Calculated properties

HSE06 predicts that a Si dangling bond (backed by two C and one N) with P in place of the Si near the interface of nitrided SiO2 on 4H-SiC(11-20) (0.7 Å into the 4H-SiC from interface 1) (remark: one site in one model) has a M_tot (spin) for charge state -1 of 1 μB, a closest-neighbor bond length of the P atom, to C, charge state -1 of 1.887 angstrom, an IAO-based partial atomic charge on P at total charge -1 of 0.36 e and a largest local magnetic moment by Hirshfeld analysis, on P, charge state -1 of 0.45 μB.